First-principles data

Compound & Symmetry & System & Theory & Remark & Substitution energy [eV] \\
\hline
Ge$_2$As$_2$Te$_5$ & P-3m1 & $\mathrm{Nb_{As}}$ center, sublattice concentration 1/8 & HSE & doubtful: it includes the strain energy of another functional's geometry & -0.97 \\
AlGa$_2$P$_2$As & P3m1 & $\mathrm{Sn_{P}}$ center (site 3 of 4), sublattice concentration 1/12 & SG4 & - & 1.89 \\
InRh$_4$Sr$_2$As$_3$ & C222 & $\mathrm{Pt_{Rh}}$ center (site 2 of 3), sublattice concentration 1/12 & HSE & - & 0.50 \\
ordered PtSSe$_{0.5}$Te$_{0.5}$ & P3m1 & $\mathrm{Cl_{Te}}$ center (site 2 of 2), sublattice concentration 1/6 & PET-OMat-S (machine-learned potential) & doubtful: it includes the strain energy of another functional's geometry & -0.04 \\
ZnNi$_6$Ta & P-6m2 & $\mathrm{Al_{Zn}}$ center, sublattice concentration 1/6 & GGA-PBEsol & - & -1.30 \\
YCu6O8 & Fm-3m & B substituting for O, 1 in 32 & r²SCAN+D3(BJ) & doubtful: it includes the strain energy of another functional's geometry & 0.07 \\
ScF3 & Pm-3m & Cl substituting for F, 1 in 24 & PET-MAD-S 1.6 (machine-learned potential) & - & 2.87 \\
MAX-phase GaTi$_2$C & - & $\mathrm{Cu_{Ti}}$ center, sublattice concentration 1/16 & HSE & - & 3.98 \\